First-principles data

RbInO2 (R3m), on the lattice of KInO2 by r2SCAN => mean nearest-neighbor separation 2.335 Å, average distance from the Rb site to its 6 nearest neighbors 2.758 Å
Cs2InScS4 (cesium indium scandium sulfide) (#164), at the lattice parameters of Rb2InScS4 by r2SCAN => mean nearest-neighbor separation 2.794 Å, average distance from the Cs site to its 6 nearest neighbors 3.316 Å
Y4CNO2 (#139), at the lattice parameters of Sc4CNO2 by r2SCAN => mean nearest-neighbor separation 2.236 Å, average distance from the Y site to its 6 nearest neighbors 2.255 Å
intermetallic ZrCuIn (#216), at the lattice parameters of ZrAuIn by r2SCAN => mean nearest-neighbor separation 2.801 Å, average distance from the Cu site to its 8 nearest neighbors 2.801 Å
CuGeSbTe (#160), [0001]–[11-20] shear strain: +1.2% by r2SCAN => mean nearest-neighbor separation 2.560 Å, shortest Cu–X distance (X in the first shell) 2.535 Å, longest Cu bond length in the first coordination shell 2.553 Å
intermetallic Mn2CoAl (#216), [110]–[001] shear strain: +4.5% by r2SCAN => mean nearest-neighbor separation 2.492 Å, shortest Co–X distance (X in the first shell) 2.482 Å, longest Co bond length in the first coordination shell 2.639 Å
TlRbBi2S4 (C2), on the lattice of CsRbBi2S4 by HSE06 => mean nearest-neighbor separation 2.763 Å, average distance from the Tl site to its 6 nearest neighbors 3.488 Å
InAl3AsSb3 (#160), at the lattice parameters of InAl3PSb3 by r2SCAN => mean nearest-neighbor separation 2.572 Å, average distance from the As site to its 4 nearest neighbors 2.537 Å
WC-type molybdenum mononitride (#187), [11-20]–[0001] shear strain: +3.6% by r2SCAN => mean nearest-neighbor separation 2.146 Å, shortest N–X distance (X in the first shell) 2.146 Å, longest N bond length in the first coordination shell 2.213 Å
Hg7Se4Te3 (R3m), on the lattice of Pb7Se4Te3 by r2SCAN => mean nearest-neighbor separation 2.655 Å, average distance from the Hg site to its 6 nearest neighbors 3.325 Å
wurtz-kesterite Ag2ZnSiS4, (010) in-plane biaxial strain of +3%, no out-of-plane cell relaxation by r2SCAN => mean nearest-neighbor separation 2.288 Å, shortest Ag–X distance (X in the first shell) 2.573 Å, longest Ag bond length in the first coordination shell 2.796 Å
intermetallic W3Rh (#221), at the lattice parameters of W3Ag by r2SCAN => mean nearest-neighbor separation 2.822 Å, average distance from the Rh site to its 12 nearest neighbors 2.822 Å
Co2AgAl (P3m1), +2% uniaxial strain along [1-100], other dimensions held by r2SCAN => mean nearest-neighbor separation 2.520 Å, shortest Ag–X distance (X in the first shell) 2.711 Å, longest Ag bond length in the first coordination shell 2.816 Å
intermetallic Cd2Ag3 (#71), uniaxially strained by -4.5% along [001], zero transverse strain by r2SCAN => mean nearest-neighbor separation 2.832 Å, shortest Cd–X distance (X in the first shell) 2.826 Å, longest Cd bond length in the first coordination shell 2.984 Å
intermetallic WMo2Pt (#131), at the lattice parameters of TiMo2Pt by r2SCAN => mean nearest-neighbor separation 2.568 Å, average distance from the W site to its 14 nearest neighbors 2.901 Å
AlBN2 (P3m1), +6.75% shear strain between [11-20] and [1-100] by PBEsol => mean nearest-neighbor separation 1.618 Å, shortest B–X distance (X in the first shell) 1.516 Å, longest B bond length in the first coordination shell 1.516 Å
SnSi3 (tin silicide) (#164), at the lattice parameters of GeSi3 by r2SCAN => mean nearest-neighbor separation 2.324 Å, average distance from the Sn site to its 4 nearest neighbors 2.453 Å
α-Sr2VO4, (001) in-plane biaxial strain of +3%, no out-of-plane cell relaxation by r2SCAN => mean nearest-neighbor separation 2.131 Å, shortest Sr–X distance (X in the first shell) 2.554 Å, longest Sr bond length in the first coordination shell 2.767 Å
Cu2YGaSe4 (copper yttrium gallium selenide) (#121), at the lattice parameters of Cu2InGaSe4 by r2SCAN => mean nearest-neighbor separation 2.437 Å, average distance from the Y site to its 4 nearest neighbors 2.706 Å
Ga3AlP3Sb (#160), at the lattice parameters of Ga3AlAs3Sb by r2SCAN => mean nearest-neighbor separation 2.452 Å, average distance from the P site to its 4 nearest neighbors 2.469 Å
Rb3InP2 (rubidium indium phosphide) (#72), at the lattice parameters of K3InP2 by r2SCAN => mean nearest-neighbor separation 2.964 Å, mean first-shell distance at the Rb site 3.526 Å
Sr2BiNbO6 (strontium bismuth niobium oxide) (#12), at the lattice parameters of Ba2BiNbO6 by HSE06 => mean nearest-neighbor separation 2.162 Å, average distance from the Sr site to its 5 nearest neighbors 2.632 Å
pyrite-type lead dioxide, [110]–[001] shear strain: +1.5% by r2SCAN => mean nearest-neighbor separation 2.184 Å, shortest O–X distance (X in the first shell) 2.178 Å, longest O bond length in the first coordination shell 2.205 Å
CsSrCO3F (#187), (11-20) in-plane biaxial strain of +1.5%, no out-of-plane cell relaxation by r2SCAN => mean nearest-neighbor separation 1.896 Å, shortest C–X distance (X in the first shell) 1.289 Å, longest C bond length in the first coordination shell 1.291 Å
MgHgGe2As4 (I-4), +2.4% uniaxial strain along [001], other dimensions held by r2SCAN => mean nearest-neighbor separation 2.509 Å, shortest As–X distance (X in the first shell) 2.462 Å, longest As bond length in the first coordination shell 2.670 Å
orthorhombic silicon disulfide (#72), [100]–[010] shear strain: +1.8% by r2SCAN+D3(BJ) => mean nearest-neighbor separation 2.128 Å, shortest Si–X distance (X in the first shell) 2.128 Å, longest Si bond length in the first coordination shell 2.129 Å
Zr2HfS2Se4 (#156), at the lattice parameters of Zr2PtS2Se4 by r2SCAN+rVV10 => mean nearest-neighbor separation 2.615 Å, average distance from the Hf site to its 6 nearest neighbors 2.602 Å
Rb2AgRhH6 (rubidium silver rhodium hydride) (#164), (0001) in-plane biaxial strain of -4.5%, no out-of-plane cell relaxation by r2SCAN => mean nearest-neighbor separation 1.965 Å, shortest H–X distance (X in the first shell) 1.669 Å, longest H bond length in the first coordination shell 1.669 Å
CsRbLi2Se2 (cesium rubidium lithium selenide) (#99), at the lattice parameters of CsRbLi2S2 by r2SCAN => mean nearest-neighbor separation 2.856 Å, average distance from the Se site to its 4 nearest neighbors 2.582 Å
TaAgPtPd (I-4m2), on the lattice of TaRhPtPd by r2SCAN => mean nearest-neighbor separation 2.766 Å, average distance from the Ag site to its 12 nearest neighbors 2.775 Å
intermetallic IrGaAl2 (#63), at the lattice parameters of CoGaAl2 by r2SCAN => mean nearest-neighbor separation 2.506 Å, average distance from the Ir site to its 9 nearest neighbors 2.521 Å
Y4As3Sb (#65), at the lattice parameters of Sc4As3Sb by PBEsol => mean nearest-neighbor separation 2.727 Å, average distance from the Y site to its 6 nearest neighbors 2.759 Å